r2SCAN+rVV10 gives N,N-dimethylaniline adsorbed on non-crystalline HfO2 with 6.7 surface OH groups per square nanometer (surface cell area 1.19 nm²) (remark: one patch of a glass that a learned potential made) a nearest-neighbor distance from the molecule's N to surface Hf of 2.76 Å, a maximum N-C bond elongation upon adsorption of 3 % and a net molecular charge in the adsorbed state (Bader partitioning) of 0.04 e.